Y8Si5C (space group I-4), -1.2% biaxial strain in the (001) plane by r2SCAN+SOC -> density of states N(E) averaged over approximately E_F ± 0.4 eV 0.336 states/eV per atom, strain-induced change in total energy 3.952 meV/atom, average in-plane stress (σ_xx + σ_yy)/2 (tensile > 0) -2.329 GPa
Cu2VTe4 (space group P-42m) by SCAN+rVV10 -> density of states N(E) averaged over approximately E_F ± 0.4 eV 0.632 states/eV per atom
ordered FeAl0.5Ga1.5O4 (space group R-3m) by LDA (remark: not the ground state) -> density of states N(E) averaged over approximately E_F ± 0.4 eV 0.491 states/eV per atom, spin polarisation near the Fermi level -98.77 %, maximum spin magnetic moment on a single atom 3.562 μB
ordered FeGa0.5Al0.5 (space group I4/mmm) by TASK -> density of states N(E) averaged over approximately E_F ± 0.4 eV 0.949 states/eV per atom, spin polarisation near the Fermi level -73.72 %, maximum spin magnetic moment on a single atom 2.357 μB
ordered TaNi2Al1.5Ga1.5 (space group I4/mmm), on the lattice of V2Ni4Al3Ga3 by r2SCAN+rVV10 -> density of states N(E) averaged over approximately E_F ± 0.4 eV 0.396 states/eV per atom
Ti2MoNi (space group Cmmm) by r2SCAN+rVV10 -> density of states N(E) averaged over approximately E_F ± 0.4 eV 0.870 states/eV per atom
1T-PdSe2 (space group P-3m1) by rVV10 -> density of states N(E) averaged over approximately E_F ± 0.4 eV 0.436 states/eV per atom
Nb2MoPt (space group Immm) by r²SCAN -> density of states N(E) averaged over approximately E_F ± 0.4 eV 1.035 states/eV per atom
Pt4Ge (space group Cmmm) by r²SCAN -> density of states N(E) averaged over approximately E_F ± 0.4 eV 0.519 states/eV per atom, highest Gamma-point phonon wavenumber of the calculated cell 256.4 cm^-1
SnCd5S2Te4 (space group Cm), on the lattice of SnGe5S2Te4 by HSE -> density of states N(E) averaged over approximately E_F ± 0.4 eV 0.091 states/eV per atom
Y6Pd2LiZn3 (space group I4mm), on the lattice of Y6Pd2LiAg3 by BLYP -> density of states N(E) averaged over approximately E_F ± 0.4 eV 0.780 states/eV per atom
Pt2Ni2AgIrAl6 (space group I4mm) by HSE -> density of states N(E) averaged over approximately E_F ± 0.4 eV 0.242 states/eV per atom, highest Gamma-point phonon wavenumber of the calculated cell 362.6 cm^-1
Zr2CB (space group P4mm) by GGA-PBEsol -> density of states N(E) averaged over approximately E_F ± 0.4 eV 0.377 states/eV per atom, G_Hill 128.7 GPa, polycrystalline Young's modulus (Hill) 317.3 GPa, elastic stiffness c11 356.3 GPa, elastic stiffness c12 150.7 GPa, elastic stiffness c13 81.26 GPa
MgMnPt2 (space group Pmmm), at 3 GPa by r²SCAN -> density of states N(E) averaged over approximately E_F ± 0.4 eV 0.287 states/eV per atom, highest Gamma-point phonon wavenumber of the calculated cell 310.4 cm^-1, maximum spin magnetic moment on a single atom 4.179 μB
ZrSc5C3 (space group Cm) by GGA-PBEsol -> density of states N(E) averaged over approximately E_F ± 0.4 eV 0.771 states/eV per atom, G_Hill 52.36 GPa, polycrystalline Young's modulus (Hill) 132.0 GPa, highest Gamma-point phonon wavenumber of the calculated cell 574.0 cm^-1, alloy formation enthalpy from the R-3m parent compounds Sc2C and Zr2C 0.678 meV/atom, ν_VRH 0.261
Hf3ScN (space group Cmcm) by r²SCAN -> density of states N(E) averaged over approximately E_F ± 0.4 eV 0.623 states/eV per atom, highest Gamma-point phonon wavenumber of the calculated cell 582.1 cm^-1
CdSc4Zr (space group P4/mmm) by GGA-PBEsol -> density of states N(E) averaged over approximately E_F ± 0.4 eV 1.375 states/eV per atom, highest Gamma-point phonon wavenumber of the calculated cell 221.4 cm^-1
La2Y2O (space group P4/mmm) by optB88-vdW -> density of states N(E) averaged over approximately E_F ± 0.4 eV 1.028 states/eV per atom
CrMo2Pd6Zn3 (space group Cmmm) by PBEsol+SOC (remark: not the ground state) -> density of states N(E) averaged over approximately E_F ± 0.4 eV 0.600 states/eV per atom, maximum spin magnetic moment on a single atom 3.015 μB, maximum absolute site-resolved orbital moment m_orb 0.017 μB
FeBe3 (space group P4/mmm), -0.8% uniaxial strain along [110] by HSE (remark: not the ground state; doubtful: it relaxed to a cell whose proportions differ from the given one's by over 8%) -> density of states N(E) averaged over approximately E_F ± 0.4 eV 0.237 states/eV per atom, highest Gamma-point phonon wavenumber of the calculated cell 594.4 cm^-1, maximum spin magnetic moment on a single atom 2.366 μB, strain-induced change in total energy 0.375 meV/atom, uniaxial stress (+ tensile, − compressive) -1.760 GPa
Cd3Sn3Bi2AsSb3 (space group Cm) by r²SCAN -> density of states N(E) averaged over approximately E_F ± 0.4 eV 0.207 states/eV per atom, highest Gamma-point phonon wavenumber of the calculated cell 213.7 cm^-1, alloy formation enthalpy from the R3m parent compounds CdSnAsSb and CdSnBiSb -2.186 meV/atom
TiMo2SnS8 (space group P2/m) by LDA -> density of states N(E) averaged over approximately E_F ± 0.4 eV 0.630 states/eV per atom, maximum spin magnetic moment on a single atom 0.000 μB
Mn3Pt (space group R-3m) by r²SCAN -> density of states N(E) averaged over approximately E_F ± 0.4 eV 0.842 states/eV per atom, spin polarisation near the Fermi level -9.51 %, maximum spin magnetic moment on a single atom 3.463 μB [experiment: Mn3Pt (phase not stated): ordered moment 3 μB (for Mn, 77 K, atomically ordered)]
ZrRu6Si4 (space group P-6m2) by GGA-PBEsol -> density of states N(E) averaged over approximately E_F ± 0.4 eV 0.855 states/eV per atom, G_Hill 95.03 GPa, polycrystalline Young's modulus (Hill) 252.8 GPa, elastic stiffness c11 362.2 GPa, elastic stiffness c12 184.7 GPa, elastic stiffness c13 202.0 GPa